Simulation summary

CuInTe₂ (space group C2/m) by RPBE -> density of states within about 0.2 eV of the Fermi energy 0.659 states/eV per atom, mean Fermi speed 5.630 10⁵ m/s